DFT results

Formula, Symmetry, Functional, Result
orthorhombic ordered CuInSe₁.₇₅S₀.₂₅, "Imm2, orthorhombic", r2SCAN, mean distance from Se to its 4 nearest neighbours 2.522 Å
Hg2Zn3SeS3Te, Pm, r2SCAN, mean distance from Se to its 4 nearest neighbours 2.597 Å; mean distance from S to its 4 nearest neighbours 2.473 Å
monoclinic ordered AgGa₂AsSe₁.₅S₀.₅, "C2, monoclinic", PBEsol, mean distance from Se to its 4 nearest neighbours 2.529 Å; mean distance from S to its 4 nearest neighbours 2.405 Å
monoclinic Bi1 S1 Sb1 Se4 Sn2, "Cm, monoclinic", r2SCAN, mean distance from Se to its 4 nearest neighbours 2.910 Å; mean distance from S to its 4 nearest neighbours 2.859 Å